DFT results

- Si(100)-(2×1), with one H on each dimer atom, etch step (*Ge)2(*SiH)SiF + HF(g) → (*Ge)2SiF2 + *SiH2 (HF breaking the Si-Si dimer bond; Ge in place of two of the site's Si neighbours), 1.18 nm² cell: rev-vdW-DF2//r2SCAN+rVV10 (remark: r2SCAN+rVV10 missed its lab check on barriers) activation barrier relative to the adsorbed state 1.41 eV, transition-state energy relative to the separated reactants 1.09 eV, activation energy of the reverse reaction 2.51 eV
- α-cristobalite SiO2(101) with a single-silanol density of 4.9 nm⁻², reaction O-H* + SiH2I2 → O-SiHI2* + H2 (first ligand exchange), computational cell spanning 1.63 nm^2: HSE06-D3(BJ)//r2SCAN+rVV10 with a CCSD(T) cluster correction (remark: r2SCAN+rVV10 missed its lab check on barriers) energy barrier relative to the adsorbed reactants 1.71 eV, transition-state energy relative to the separated reactants 1.00 eV, E(TS) − E(adsorbed products) 2.47 eV, effective barrier with desorption included (largest climb from any state to a later one along the reaction path) 1.71 eV